Computed values

| formula | symmetry | system | theory | remark | surface energy γ [J/m^2] |
|---|---|---|---|---|---|
| AuRbSe(100) slab | No. 63 | slab thickness = 6.8 Å | HSE06 | - | 0.15 |
| AuPb$_{3}$(100) slab | No. 121 | slab thickness = 9.0 Å | LDA | doubtful: it includes the strain energy of another functional's geometry | 0.67 |
| Cd4HgS4Se | R3m | (11-20) surface, 8.3 Å film | HSE06 | - | 0.32 |
| Al$_{3}$GaN$_{2}$P$_{2}$(010) slab | No. 8 | slab thickness = 5.2 Å | MS-PBEl | doubtful: it includes the strain energy of another functional's geometry | 0.64 |
| LaCoSb2 | P4/nmm | (101) surface, 4.0 Å film | PBEsol | - | 0.81 |
| As$_{2}$GaIn$_{5}$Sb$_{4}$(100) slab | No. 5 | slab thickness = 6.7 Å | r²SCAN | - | 0.51 |
| As$_{2}$Ga$_{3}$InN$_{2}$(11$\bar{2}$0) slab | No. 160 | slab thickness = 5.4 Å | r²SCAN | - | 0.33 |
| Ir$_{8}$Rh(100) slab | No. 139 | slab thickness = 8.1 Å | SevenNet-0 (machine-learned potential) | - | 2.92 |
| La5Ga2 | Ibam | (010) surface, 15.0 Å film | r²SCAN | - | 0.87 |
| HfSn$_{4}$Ti$_{6}$(10$\bar{1}$1) slab | No. 166 | slab thickness = 14.3 Å | PET-OMat-S (machine-learned potential) | - | 1.51 |
| AlCa$_{4}$Sn$_{3}$(101) slab | No. 140 | slab thickness = 8.0 Å | PET-OMat-S (machine-learned potential) | - | 0.70 |
| Cd2ZnSe3 | P31m | (10-10) surface, 12.6 Å film | r²SCAN | - | 0.31 |
| IrMnSnTi(110) slab | No. 216 | slab thickness = 4.4 Å | LDA | doubtful: it includes the strain energy of another functional's geometry | 2.10 |
| Sb$_{2}$Sr(010) slab | No. 11 | slab thickness = 8.7 Å | PBEsol | - | 0.56 |
| CoTeO3 | Pnma | (001) surface, 7.9 Å film | PET-OMat-S (machine-learned potential) | not the ground state | 0.49 |
| Ag2ZnF5 | Cmcm | (110) surface, 8.0 Å film | HSE06 | doubtful: it includes the strain energy of another functional's geometry | 0.19 |
| Ca$_{2}$MgS$_{3}$(10$\bar{1}$0) slab | No. 164 | slab thickness = 10.1 Å | r²SCAN+rVV10 | - | 1.33 |
| Ca$_{2}$O$_{4}$Zr(100) slab | No. 55 | slab thickness = 5.7 Å | HSE06 | - | 1.48 |
| PtRh$_{2}$Ru(100) slab | No. 119 | slab thickness = 9.5 Å | HSE06 | doubtful: it includes the strain energy of another functional's geometry | 2.75 |
| Al$_{3}$Ni$_{7}$(010) slab | No. 12 | slab thickness = 3.6 Å | MACE-MPA-0 (machine-learned potential) | - | 2.11 |
| Cr$_{5}$V$_{3}$(110) slab | No. 123 | slab thickness = 8.1 Å | LDA | doubtful: it includes the strain energy of another functional's geometry | 3.61 |
| chromium diarsenide (CrAs$_{2}$) | No. 36 | (010) surface, slab thickness = 22.7 Å | LDA | doubtful: it includes the strain energy of another functional's geometry | 1.25 |
| CaGe$_{2}$Rh$_{2}$(100) slab | No. 129 | slab thickness = 4.2 Å | r²SCAN+SOC | doubtful: it includes the strain energy of another functional's geometry | 1.23 |
| Cu$_{5}$Ta(110) slab | No. 123 | slab thickness = 3.8 Å | PBEsol | - | 2.01 |
| AgAs$_{2}$(100) slab | No. 14 | slab thickness = 11.7 Å | PBEsol | - | 0.32 |
| Ga$_{5}$SnTi$_{4}$(110) slab | No. 83 | slab thickness = 9.0 Å | PBEsol | - | 2.08 |
| MnAg3Se4 | I-42m | (100) surface, 8.8 Å film | PBEsol | - | 0.23 |
| Ag$_{4}$O$_{5}$Te(001) slab | No. 87 | slab thickness = 3.9 Å | r²SCAN | - | 0.65 |
| SbSeU(100) slab | No. 129 | slab thickness = 10.2 Å | LDA | doubtful: it includes the strain energy of another functional's geometry | 1.02 |
| FeRuSi(100) slab | No. 63 | slab thickness = 5.7 Å | rVV10+SOC | doubtful: it includes the strain energy of another functional's geometry | 2.51 |
| Ca$_{2}$GaPt$_{2}$Sn$_{3}$(010) slab | No. 8 | slab thickness = 6.6 Å | PET-MAD-S 1.6 (machine-learned potential) | - | 0.99 |
| At$_{3}$CsK$_{2}$(10$\bar{1}$0) slab | No. 164 | slab thickness = 9.0 Å | LDA | doubtful: it includes the strain energy of another functional's geometry | 0.26 |